Calculated properties

[r2SCAN with independent particles and HSE06's gap, at long wavelengths] Li6BP(PO4)2 (Pm): static birefringence Δn (IPA) = 0.386, static refractive index in the independent-particle approximation = 1.92
[r2SCAN with independent particles and HSE06's gap, at long wavelengths] TiPb2O4 (P42/mbc, No. 135): static birefringence Δn (IPA) = 0.030, static refractive index in the independent-particle approximation = 2.36
[r2SCAN with independent particles and HSE06's gap, at long wavelengths] Zr5YO12 (P1, No. 1): static birefringence Δn (IPA) = 0.176, static refractive index in the independent-particle approximation = 2.18
[r2SCAN+D4 with independent particles and HSE06's gap, at long wavelengths] Ga4Ge3SiSe4 (R-3m): static birefringence Δn (IPA) = 0.040, static refractive index in the independent-particle approximation = 2.96
[r2SCAN with independent particles and HSE06's gap, at long wavelengths] AgSr2O3 (Cmcm, No. 63): static birefringence Δn (IPA) = 0.306, static refractive index in the independent-particle approximation = 2.43
[r2SCAN+U with independent particles and r2SCAN+U's gap, at long wavelengths] V2Ti2BeMgO8 (Cmc21, No. 36): static birefringence Δn (IPA) = 0.873, static refractive index in the independent-particle approximation = 2.64
[r2SCAN with independent particles and HSE06's gap, at long wavelengths] BeZn2O3 (Imm2, No. 44): static birefringence Δn (IPA) = 0.027, static refractive index in the independent-particle approximation = 1.86
[r2SCAN with independent particles and HSE06's gap, at long wavelengths] ordered ZnTe0.8Se0.2 (P3m1, No. 156): static birefringence Δn (IPA) = 0.035, static refractive index in the independent-particle approximation = 2.66
[r2SCAN with independent particles and HSE06's gap, at long wavelengths] Zn3Ge2Te5 (R3m, No. 160): static birefringence Δn (IPA) = 0.415, static refractive index in the independent-particle approximation = 4.03
[r2SCAN+rVV10 with independent particles and G0W0's gap, at long wavelengths] GaLiSb4 (F222, No. 22): static birefringence Δn (IPA) = 0.755, static refractive index in the independent-particle approximation = 4.35
[r2SCAN with independent particles and HSE06's gap, at long wavelengths] GaSe (P-3m1): static birefringence Δn (IPA) = 0.009, static refractive index in the independent-particle approximation = 2.72 [observed: GaSe (P-6m2): size of the birefringence = 0.34; GaSe (phase not stated): refractive index = 3 (at 514 nm, coarsely rounded value)]
[r2SCAN with independent particles and G0W0's gap, at long wavelengths] Mg5Zn2Se7 (P3m1): static birefringence Δn (IPA) = 0.097, static refractive index in the independent-particle approximation = 2.39
[r2SCAN+rVV10 with independent particles and HSE06's gap, at long wavelengths] AlInTe2IBr (P3m1, No. 156): static birefringence Δn (IPA) = 0.025, static refractive index in the independent-particle approximation = 2.38
[r2SCAN with independent particles and HSE06's gap, at long wavelengths] YSiHBrF3 (P2/m, No. 10): static birefringence Δn (IPA) = 0.185, static refractive index in the independent-particle approximation = 1.70
[r2SCAN with independent particles and HSE06's gap, at long wavelengths] Be4Si11H21 (P-1, No. 2): static birefringence Δn (IPA) = 0.406
[r2SCAN+U with independent particles and r2SCAN+U's gap, at long wavelengths] VTiO3 (C2/m, No. 12): static birefringence Δn (IPA) = 1.100, static refractive index in the independent-particle approximation = 3.24